Crystal & Case & Method & Remark & (+1/-1) charge transition level above the a-InGa$_{3}$Zn$_{2}$O$_{8}$ VBM [eV] & Thermodynamic transition level (+1/-1), energy below the conduction band minimum of amorphous InGa$_{3}$Zn$_{2}$O$_{8}$ [eV] & (+1/-1) charge transition level above the a-Al$_{2}$O$_{3}$ VBM [eV] & Thermodynamic transition level (+1/-1), energy below the conduction band minimum of amorphous Al$_{2}$O$_{3}$ [eV] \\
\hline
interstitial H near the a-Al$_{2}$O$_{3}$/a-InGa$_{3}$Zn$_{2}$O$_{8}$ interface & 0.6 Å into the amorphous InGa3Zn2O8 from interface 1, bonded to 1 O at charge +1, bonded to 1 Zn at charge -1 & hybrid DFT (HSE06) & one site in one model; one charge is only metastable; the glass itself may hold the carrier; its depth differs with its charge; this method missed its lab check & 3.63 & -0.77 & 3.38 & 2.06 \\